Computed values

formula & space group & method & modulus of rigidity [GPa] & elastic modulus [GPa] & Poisson's ratio & ρ_calc [g/cm^3] & B [GPa] & universal elastic anisotropy index & measured \\
\hline
Cd4GeSe6 & Cc & r²SCAN+rVV10 & 17.8 & 46.1 & 0.30 & 5.69 & 37.8 & 0.08 & density = 5.57 g/cm³ (monoclinic, experimental density) \\
Pd2PtSe6 & C2/m, monoclinic & r²SCAN+rVV10 & 17.3 & 44.9 & 0.30 & 7.29 & 25.8 & 6.3 & - \\
Ir3InAl2 & P4/mmm, tetragonal & r²SCAN & 104 & 270 & 0.30 & 14.2 & 226 & 0.18 & - \\
Ta2Se3 & P21/m & r²SCAN & 46.5 & 115 & 0.23 & 9.78 & 65.7 & 0.75 & density = 10.04 g/cm³ (Mo2S3 type, X-ray density, X-ray diffraction) \\
Sr2Pt7GaP3 & I-4m2, tetragonal & r²SCAN & 44.5 & 122 & 0.37 & 12.5 & 155 & 1.3 & - \\
Mg5Zn4Ga & P4/mmm, tetragonal & r²SCAN & 21.8 & 58.0 & 0.33 & 4.26 & 56.4 & 4.5 & - \\
BaMn4Sb12 & Im-3, cubic & r²SCAN+rVV10 & 31.3 & 75.6 & 0.21 & 6.84 & 43.0 & 0.18 & - \\
Tm2OsB6 & Pbam, orthorhombic & r²SCAN & 211 & 484 & 0.15 & 10.6 & 227 & 0.03 & - \\